Computed values

r²SCAN+rVV10 run on Ba6BiP3 in Pmn21, (010) surface finished: surface energy per unit area = 0.55 J/m2